Simulation summary

| formula | system | functional | remark | result |
|---|---|---|---|---|
| the reaction CH3CH(CH3)OH* → CH3C(CH3)OH* + H* on Rh(111) precovered with 2.5 Me-amd per nm² | 1.57 nm² cell, Me-amd: N,N'-dimethylacetamidinate | harmonic transition-state theory on optB88-vdW//rev-vdW-DF2 | the same calculation in rev-vdW-DF2 missed its lab check on clean surfaces' barriers; any barrier to entering the layer is left out; may be too fast, as any rise to the separated fragments isn't counted | log10 of the reactive uptake coefficient at 300 °C, excluding site blocking by the layer -4.5 |
| elementary step CH3CH(CH3)OH* → CH3C(CH3)OH* + H* on C6H6-covered Mo(110) with 1.7 preadsorbed C6H6 per nm² | in-plane cell area 1.75 nm² | harmonic transition-state theory on rev-vdW-DF2 | this method missed its lab check on clean surfaces' barriers; any barrier to entering the layer is left out; may be too fast, as any rise to the separated fragments isn't counted | log10 of the reactive uptake coefficient at 300 °C, excluding site blocking by the layer -3.8 |
| reaction Ir(C2H4)2(Cp)* → Ir(cyclo[CCHCHCHCH])(C2H4)2* + H* on Ir(211) precovered with 7.7 O per nm² | in-plane cell area 1.82 nm² | harmonic transition-state theory on rev-vdW-DF2 | this method missed its lab check on clean surfaces' barriers; any barrier to entering the layer is left out; may be too fast, as any rise to the separated fragments isn't counted | log10 of the reactive uptake coefficient at 300 °C, excluding site blocking by the layer 0.0 |
| reaction Ru(Me-amd)2(CO)2* → Ru(Me-amd)2(CO)* + CO* on Ru(0001) precovered with 23.9 B per nm² | 1.59 nm² cell, Me-amd: N,N'-dimethylacetamidinate | harmonic transition-state theory on rev-vdW-DF2 | this method missed its lab check on clean surfaces' barriers; the barrier may be too high, as the path starts above the reactants' lowest state; the surface itself rearranges; the search may have missed a lower arrangement of the layer; may be too fast, as any rise to the separated fragments isn't counted | log10 of the reaction probability per incident gas molecule at 300 °C -10.7 |